Simulation summary

monoclinic In2AlPSb2 [No. 8], (001) plane strained biaxially by +1.6% / PBE / d_max from P to its first coordination shell 2.678 Å / εzz (z normal to the (001) plane) -1.426 %
orthorhombic ZrMoP2 [No. 44], +1% strain applied along the [001] axis / PBEsol / d_max from P to its first coordination shell 2.623 Å / ⟨ε⊥⟩ -0.297 %
monoclinic AlB5P6 [No. 8], +1.6% strain applied along the [100] axis / PBE / d_max from P to its first coordination shell 2.260 Å / ⟨ε⊥⟩ -0.245 %
monoclinic ordered In0.25Al0.75P [No. 6], at a pressure of 0.5 GPa / PBEsol / d_max from P to its first coordination shell 2.529 Å / relative change in volume ΔV/V0 -0.605 %
monoclinic In2Al5AsSb4P2 [No. 8], -0.5% strain applied along the [100] axis / PBEsol / d_max from P to its first coordination shell 2.583 Å / ⟨ε⊥⟩ 0.164 %
monoclinic Ga6P2AsSb3 [No. 6], (001) plane strained biaxially by -2.4% / PBEsol / d_max from P to its first coordination shell 2.413 Å / εzz (z normal to the (001) plane) 1.194 %
Ga2NP [Cm], +1% uniaxial strain along [001] / PBEsol / d_max from P to its first coordination shell 2.363 Å / ⟨ε⊥⟩ -0.236 %
orthorhombic PbSnPF [No. 38], at a pressure of 4 GPa / PBEsol / d_max from P to its first coordination shell 2.753 Å / relative change in volume ΔV/V0 -7.857 %
monoclinic ordered InP0.5As0.5 [No. 8], -2% strain applied along the [100] axis / PBE / d_max from P to its first coordination shell 2.612 Å / ⟨ε⊥⟩ 0.563 %
orthorhombic Co2P, -0.75% strain applied along the [001] axis / PBEsol / d_max from P to its first coordination shell 2.500 Å / ⟨ε⊥⟩ 0.308 %
monoclinic In4AlGa3N7P [No. 6], (001) plane strained biaxially by +3% / PBE / d_max from P to its first coordination shell 2.494 Å / εzz (z normal to the (001) plane) -2.303 %
monoclinic In4PAs2Sb [No. 6], (001) plane strained biaxially by -0.75% / PBEsol / d_max from P to its first coordination shell 2.603 Å / εzz (z normal to the (001) plane) 0.485 %
monoclinic In4Ga2P3As3 [No. 8], -1% strain applied along the [001] axis / r²SCAN / d_max from P to its first coordination shell 2.583 Å / ⟨ε⊥⟩ 0.342 %
monoclinic AlSbP2Br2 [No. 10], at a pressure of 2 GPa / PBEsol / d_max from P to its first coordination shell 2.115 Å / relative change in volume ΔV/V0 -4.452 %
monoclinic Cd2Zr2P3Cl3 [No. 12], +3% strain applied along the [001] axis / PBE+D3(BJ) / d_max from P to its first coordination shell 2.705 Å / ⟨ε⊥⟩ -1.292 %
orthorhombic ordered Ta0.5Nb0.5P [No. 44], +0.5% strain applied along the [010] axis / PBEsol / d_max from P to its first coordination shell 2.525 Å / ⟨ε⊥⟩ -0.165 %
BiAlPAs [Pmm2] / PBEsol / d_max from P to its first coordination shell 2.371 Å
orthorhombic In7P6As [No. 44] / PBE / d_max from P to its first coordination shell 2.587 Å
MnNiB2P2 [Pm], +1.2% biaxial strain in the (010) plane / PBEsol / d_max from P to its first coordination shell 2.426 Å / εzz (z normal to the (010) plane) -1.130 %
orthorhombic Zn3PBi [No. 25], (001) plane strained biaxially by +2.4% / PBEsol / d_max from P to its first coordination shell 2.504 Å / εzz (z normal to the (001) plane) -3.148 %
monoclinic Hf2P3I3 [No. 6], (001) plane strained biaxially by -2% / PBE+D3(BJ) / d_max from P to its first coordination shell 2.208 Å / εzz (z normal to the (001) plane) 1.195 %
Ga6P3As2Sb [Cm], +2% biaxial strain in the (010) plane / PBEsol / d_max from P to its first coordination shell 2.453 Å / εzz (z normal to the (010) plane) -0.997 %
MnP-type FeP, (010) plane strained biaxially by +2% / PBEsol / d_max from P to its first coordination shell 2.604 Å / εzz (z normal to the (010) plane) -1.803 %
orthorhombic In3PAs2 [No. 25], (001) plane strained biaxially by +1% / r²SCAN / d_max from P to its first coordination shell 2.589 Å / εzz (z normal to the (001) plane) -1.103 %